{"formula": "Pca2₁ HfO2 with 3.12% Cd on cation sites, compensated by vacancies on 1.56% of O sites", "case": "0 GPa, Hf31CdO63 quasirandom supercell, single configuration", "xc": "r²SCAN", "remark": "not checked against measurements", "a-axis lattice constant [Å]": 5.248, "b-axis length [Å]": 5.031, "unit-cell dimension along the c axis [Å]": 5.078}
{"formula": "a-HfO2 with an OH site density of 6.7 sites/nm²", "case": "reaction O-H* + Hf(MeCp)2Me(OMe) → O-Hf(MeCp)2(OMe)* + CH4 (Hf(MeCp)2Me(OMe) = methoxo(methyl)bis(methylcyclopentadienyl)hafnium) at a full inhibitor layer of butanethiol (bound by BuSH + OH* → C4H9S* + H2O; 3.3 per nm²), 1.19 nm² slab cell, gas phase at 10 Pa", "xc": "transition-state theory on optB88-vdW//r2SCAN+rVV10", "remark": "not checked against measurements; a surface atom is drawn up, over an unknown barrier; an unconfirmed saddle; one patch of a glass that a learned potential made; with estimated vibrations", "base-10 logarithm of the unimolecular rate constant from the adsorbed state in s⁻¹ at 250 °C": -15.1}
{"formula": "GaZr", "sg": "#141", "case": "cell and coordinates from the r²SCAN meta-GGA", "xc": "HSE", "ballistic conductance per unit area across the (001) plane [×10¹⁵ S/m²]": 0.210, "ballistic conductance per unit area across the (100) plane [×10¹⁵ S/m²]": 0.443, "ballistic conductance per unit area across the (110) plane [×10¹⁵ S/m²]": 0.422, "ballistic conductance per unit area across the (101) plane [×10¹⁵ S/m²]": 0.437, "ballistic conductance per unit area across the (111) plane [×10¹⁵ S/m²]": 0.419}
{"formula": "bare TiN(100)", "case": "(1-ethyl-1,4-cyclohexadiene)(ethylbenzene)ruthenium adsorbed on a full inhibitor layer of aniline (bound by aniline → C6H6N* + ½ H2; 4.5 per nm²), 1.78 nm² cell", "xc": "transition-state theory on optB88-vdW//r2SCAN+rVV10", "remark": "not checked against measurements; its electronic state is in doubt; with estimated vibrations", "150 °C rate constant for desorption as the intact molecule, as log10(k/s⁻¹)": 11.3, "250 °C rate constant for desorption as the intact molecule, as log10(k/s⁻¹)": 12.8}
{"formula": "(2×2)-O/Ru(0001) (0.25 ML, hcp hollow)", "case": "surface Ru atom (bonded to H and 9 Ru; 1.2 Å below the adsorbate-free surface's top heavy atom) beside reacted HI (split into I (on Ru) and H (on Ru)), surface concentration Γ = 0.99 nm⁻²", "xc": "RPBE ΔSCF on r2SCAN+rVV10 geometries", "remark": "its lab check passed, but had no case like this; other products may be lower", "E_B(Ru 3d5/2) (E_F = 0, calibrated to one experimental line) [eV]": 279.49, "ΔE_B(Ru 3d5/2) relative to the substrate line [eV]": -0.50}
{"formula": "Langmuir–Hinshelwood step MoOCl3* + AlH2* → AlH2Cl* + MoOCl2* on Mo(110)", "xc": "r2SCAN+rVV10//rev-vdW-DF2", "remark": "the same calculation in rev-vdW-DF2 missed its lab check; only an estimate, as no saddle converged; further bonds break past the saddle", "ΔE‡ from the separately adsorbed reactants [eV]": 1.15}
{"formula": "amorphous InGaZnO4 quenched at 270 K/ps", "case": "O atom (bonded to 1 In and 3 Zn at 1.89 to 2.17 Å) (the higher in coupling of 2 such), no defects, quench #8", "xc": "LAK on r2SCAN geometries", "remark": "such values missed their lab check; a learned potential made the glass", "NQCC C_Q for ¹⁷O [MHz]": 3.27}
{"formula": "amorphous SiO2 with 4.1 OH per nm²", "case": "reaction [C2H3O2]* + Hf(NMe2)4 → NMe2* + [C2H3O2]Hf(NMe2)3 (Hf(NMe2)4 = tetrakis(dimethylamido)hafnium) at a full inhibitor layer of acetic acid (bound by AcOH + OH* → C2H3O2* + H2O; 3.4 per nm²), less one molecule per cell,, 1.45 nm² cell", "xc": "optB88-vdW//r2SCAN+rVV10", "remark": "not checked against measurements; one patch of a glass that a learned potential made; the slab has a lower form", "energy change of reaction from isolated reactants to adsorbed products [eV]": -1.77, "reaction energy between isolated reactants and isolated products [eV]": -0.58}
{"formula": "gas-phase dissociative ionization e⁻ + BMe2(NHtBu) → BMe2 + NHtBu⁺ (rearranged) + 2 e⁻", "xc": "ωB97M-V//ωB97X-D3(BJ)", "remark": "not checked against measurements", "0 K thermochemical limit for the reaction [eV]": 10.47}
{"formula": "Al(H2P2O7)(H2O)5⁺ (aq)", "case": "octahedral, singlet, ligand bound by 1 phosphoryl O, protonated at phosphoryl O ×2; ligand, in any protonation state: pyrophosphate", "xc": "B3LYP-D4/C-PCM with 12 explicit outer waters", "mean coordination bond length ⟨Al–O(phosphoryl)⟩ [Å]": 1.845, "mean Al–O(water) bond distance [Å]": 1.916, "total number of HBs donated to the outer solvating waters": 9, "number of hydrogen bonds accepted from outer-sphere water molecules": 4}
{"formula": "a-Si3N4 (NH2 areal density = 4.3 nm⁻², NH areal density = 4.3 nm⁻²)", "case": "etch step (*N)2SiF2 + HF(g) → (*N)SiF3 + *NH (HF breaking the Si-N back bond; once the site has reacted with 1 HF), site: Si, initial bonds: F 1.59 Å, F 1.61 Å, N 1.73 Å, N 1.75 Å, bond broken: 1.73 Å, cell area: 1.16 nm²", "xc": "HSE06-D3(BJ)//r2SCAN+rVV10", "remark": "its edge-sharing tetrahedra may be unusually reactive; one patch of a glass that a learned potential made; one site of one small amorphous model; the surface is metastable, as it has a lower form", "calculated gap between the highest occupied and lowest unoccupied levels of the thin slab with adsorbed products, including surface states [eV]": 4.72}
{"formula": "interstitial O in amorphous Ga-Zn oxide (Ga:Zn = 1:2)", "case": "at a site where it rests at charge 0 as a peroxide ion, with O bonded to Zn at 1.97 Å, Ga at 2.21 Å, Zn at 2.24 Å, and O bonded to Zn at 1.93 Å, Zn at 2.00 Å, Fermi level at the conduction band minimum, against ½O2", "xc": "HSE", "remark": "a learned potential made the glass; not checked against measurements, and a related check on crystals missed; one site in one model", "E^f (q = 0) [eV]": 1.00}